DFT results

## amorphous HfO2 with 0.8 Cl per nm² put in place of OH, relative to a starting surface with 6.7 OH per nm², 1.20 nm² slab cell
rev-vdW-DF2//r²SCAN+rVV10 results
remark: one patch of a glass that a learned potential made
shift of the vacuum level from the unmodified surface (against the potential deep in the slab): 0.61 eV